Simulation summary

Formula	Case	Method	Remark	net number of Si atoms deposited per unit area per cycle at 100 °C [atoms/nm²]	net number of Ti atoms deposited per unit area per cycle at 100 °C [atoms/nm²]	net number of Si atoms deposited per unit area per cycle at 200 °C [atoms/nm²]	net number of Ti atoms deposited per unit area per cycle at 200 °C [atoms/nm²]	net number of Si atoms deposited per unit area per cycle at 300 °C [atoms/nm²]	net number of Ti atoms deposited per unit area per cycle at 300 °C [atoms/nm²]
thermal ALD TiSi2 from Ti(C6H6)2 + Si2H6 (in that order) on Si/Ti-terminated C54-TiSi2(131), a < b < c convention	doses: 10 Pa for 2 s then 100 Pa for 10 s, with 5 s purges	a mean-field microkinetic model on RPBE//rev-vdW-DF2 (worse than guessing on published processes)	this model missed its lab check; the model has no sink for the precursor's carbon, so any that stays limits growth; saturation is unsure, as dense layers rebuild the surface; no growth of TiSi2; that may be false, as this functional puts deposition too far uphill	0.00	0.00	0.00	0.00	0.00	0.00